monoclinic Sn2SiSeS3 (space group Cm) by GGA-PBEsol (remark: doubtful: the cell and its end members may not have kept one structure) => energy of mixing from Sn2SiSe4 and Sn2SiS4 in the Cm structure -9.121 meV/atom